First-principles data

crystal & symmetry & functional & result \\
\hline
NaSnO(AsO4) & #15 & HSE06 & calculated least direct gap 4.24 eV \\
Cd2Ti3O8 & #186 & HSE06 & calculated least direct gap 4.03 eV; calculated band gap with spin-orbit coupling 3.89 eV \\